Calculations on a Si dangling bond (backed by three Si, a centre of the Pb family) near the interface of SiO2 on Si0.75Ge0.25(110) strained to Si (0.9 Å into the Si0.75Ge0.25 from interface 1, total charge 0, reaction: Si• + HF → Si-F + H) with HSE06 (remark: one path at one site in one model; the released atom ends up bonded, not free; not checked against measurements) yield an energy of the initial state relative to the neutral dangling bond alone and HF in the gas of 0.11 eV, an energy of the transition state relative to the neutral dangling bond alone and HF in the gas of 1.17 eV, an energy of the final state relative to the neutral dangling bond alone and HF in the gas of 0.02 eV and a reaction energy from separated reactants to separated products of 0.33 eV.
Calculations on a near-interface Ge dangling bond with three Ge back-bonds at GeO$_{2}$/Ge(001) (0.9 Å into the Ge from interface 1, total charge 0, reaction: Ge• + HF → Ge-F + H) with LC-ωPBE (remark: one path at one site in one model; not checked against measurements) yield an energy of the initial state relative to the neutral dangling bond alone and HF in the gas of -0.14 eV, an energy of the final state relative to the neutral dangling bond alone and HF in the gas of 1.41 eV and a reaction energy from separated reactants to separated products of 1.32 eV.
With HSE06, we obtain for a near-interface Si dangling bond with three Si back-bonds at HfSiO$_{4}$/Si(001) (0.6 Å into the Si from interface 1, the upper (001) face of Si against HfSiO4, total charge 0, reaction: Si• + HF → Si-F + H) (remark: one path at one site in one model; the released atom ends up bonded, not free; not checked against measurements) an energy of the initial state relative to the neutral dangling bond alone and HF in the gas of -0.30 eV, an energy of the final state relative to the neutral dangling bond alone and HF in the gas of 0.51 eV and a reaction energy from separated reactants to separated products of 0.48 eV.
With HISS, we obtain for a Si dangling bond back-bonded to three O atoms near the SiO$_{2}$/Si(110) interface (4.3 Å into the amorphous SiO2 from interface 2, total charge 0, reaction: Si• + HF → Si-F + H) (remark: one path at one site in one model; the released atom ends up bonded, not free; may include a change elsewhere in the stack; the reactants have a lower arrangement; not checked against measurements) an energy of the initial state relative to the neutral dangling bond alone and HF in the gas of 0.22 eV.
Calculations on a Si dangling bond (backed by three N) near the interface of Si3N4 on the polar faces of Al0.25Ga0.75N (5.1 Å into the amorphous Si3N4 from interface 2, the N face, (000-1), of Al0.25Ga0.75N against Si3N4, total charge 0, reaction: Si• + HF → Si-F + H) with r2SCAN+rVV10 (remark: one path at one site in one model; the start was held apart, and is no minimum; the path dips below its start; not checked against measurements) yield an energy of the initial state relative to the neutral dangling bond alone and HF in the gas of -0.44 eV.
With r2SCAN, we obtain for a C dangling bond (backed by three Si) near the interface of SiO2 on the polar faces of 4H-SiC (0.8 Å into the 4H-SiC from interface 2, the C face, (000-1), of 4H-SiC against SiO2, total charge 0, reaction: C• + HF → C-F + H) (remark: one path at one site in one model; not checked against measurements) an energy of the initial state relative to the neutral dangling bond alone and HF in the gas of -0.30 eV, an energy of the transition state relative to the neutral dangling bond alone and HF in the gas of 2.88 eV, an energy of the final state relative to the neutral dangling bond alone and HF in the gas of 2.28 eV and a reaction energy from separated reactants to separated products of 2.35 eV.
With HSE06, we obtain for a near-interface Si dangling bond with three Si back-bonds at Al$_{2}$O$_{3}$/Si(001) (0.9 Å into the Si from interface 1, the upper (001) face of Si against Al2O3, total charge 0, reaction: Si• + HF → Si-F + H) (remark: one path at one site in one model; the start was held apart, and is no minimum; the released atom ends up bonded, not free; the path dips below its start; not checked against measurements) an energy of the initial state relative to the neutral dangling bond alone and HF in the gas of -0.18 eV.
Calculations on an As dangling-bond defect (two Ga back bonds) in the near-interface region of the Al$_{2}$O$_{3}$/GaAs(001) stack with As-terminated GaAs (0.7 Å into the GaAs from interface 1, the upper As-terminated (001) face of GaAs against Al2O3, total charge 0, reaction: among the atoms of As• + HF, a step that breaks As-As, O-Al and F-H and forms As-H, As-As and Al-F) with HSE06 (remark: one path at one site in one model; an end point may not be fully relaxed; may include a change elsewhere in the stack; not checked against measurements) yield an energy of the initial state relative to the neutral dangling bond alone and HF in the gas of -0.05 eV and a reaction energy from separated reactants to separated products of 0.34 eV.
With LC-ωPBE, we obtain for Si dangling bond back-bonded to two Si and one O near the HfO$_{2}$/Si(001) interface (0.4 Å into the Si from interface 1, the upper (001) face of Si against HfO2, total charge 0, reaction: Si• + HF → Si-F + H) (remark: one path at one site in one model; the released atom ends up bonded, not free; an end point may not be fully relaxed; the path dips below its start; the reactants have a lower arrangement; not checked against measurements) an energy of the initial state relative to the neutral dangling bond alone and HF in the gas of 0.10 eV.
With r2SCAN, we obtain for a near-interface Ge dangling bond with three Ge back-bonds at SiO$_{2}$/Ge(001) (0.7 Å into the Ge from interface 1, total charge 0, reaction: Ge• + HF → Ge-F + H) (remark: one path at one site in one model; the released atom ends up bonded, not free; an end point may not be fully relaxed; not checked against measurements) an energy of the initial state relative to the neutral dangling bond alone and HF in the gas of -0.26 eV, an energy of the transition state relative to the neutral dangling bond alone and HF in the gas of 1.50 eV, an energy of the final state relative to the neutral dangling bond alone and HF in the gas of 0.31 eV and a reaction energy from separated reactants to separated products of 1.31 eV.
Calculations on a Si dangling bond (backed by three N) near the interface of Si3N4 on the polar faces of GaN (5.1 Å into the amorphous Si3N4 from interface 2, the N face, (000-1), of GaN against Si3N4, total charge 0, reaction: Si• + HF → Si-F + H) with r2SCAN (remark: one path at one site in one model; the start was held apart, and is no minimum; the path dips below its start; not checked against measurements) yield an energy of the initial state relative to the neutral dangling bond alone and HF in the gas of -0.34 eV.
With r2SCAN, we obtain for an interfacial Ge dangling bond (Si₂Ge back-bonds) at SiO$_{2}$ on unstrained Si$_{0.5}$Ge$_{0.5}$(001) (0.9 Å into the Si0.5Ge0.5 from interface 1, total charge 0, reaction: Ge• + HF → Ge-F + H) (remark: one path at one site in one model; the released atom ends up bonded, not free; not checked against measurements) an energy of the initial state relative to the neutral dangling bond alone and HF in the gas of -0.25 eV, an energy of the transition state relative to the neutral dangling bond alone and HF in the gas of 0.97 eV and a reaction energy from separated reactants to separated products of 0.98 eV.
Calculations on three-coordinated Si bonded to one Ge, one O and one Si near the interface of HfO$_{2}$/SiO$_{2}$ on Si$_{0.75}$Ge$_{0.25}$(001) biaxially strained to Si (0.6 Å into the Si0.75Ge0.25 from interface 1, the upper (001) face of Si0.75Ge0.25 against SiO2, total charge 0, reaction: Si• + HF → Si-F + H) with HSE06 (remark: one path at one site in one model; the released atom ends up bonded, not free; an end point may not be fully relaxed; the reactants have a lower arrangement; not checked against measurements) yield an energy of the initial state relative to the neutral dangling bond alone and HF in the gas of -0.02 eV.
Calculations on a N3≡Ga• dangling bond near the SiO$_{2}$/Al$_{0.25}$Ga$_{0.75}$N polar-face interfaces (0.6 Å into the Al0.25Ga0.75N from interface 1, the metal face, (0001), of Al0.25Ga0.75N against SiO2, total charge 0, reaction: among the atoms of Ga• + HF, a step that breaks O-H and forms O-H) with r2SCAN+rVV10 (remark: one path at one site in one model; the reactants have a lower arrangement; not checked against measurements) yield an energy of the initial state relative to the neutral dangling bond alone and HF in the gas of -1.17 eV.